DFT results

## Mg5Zr3 in I4/mmm
PET-OMAD-S (machine-learned potential) results
bulk modulus B0: 60 GPa

## Mg2SnSiAs4 in I-4
PET-OMAD-S (machine-learned potential) results
bulk modulus B0: 54 GPa